Computed values

| compound | functional | remark | log10 k_des (s⁻¹) at 200 °C | log10 k_des (s⁻¹) at 300 °C | log10 k_des (s⁻¹) at 400 °C |
|---|---|---|---|---|---|
| Mo(111) with adsorbed HN(CH3)2 | detailed balance with unit sticking on optB88-vdW//rev-vdW-DF2 | the same calculation in rev-vdW-DF2 missed its lab check on binding energies | 2.7 | 5.0 | 6.6 |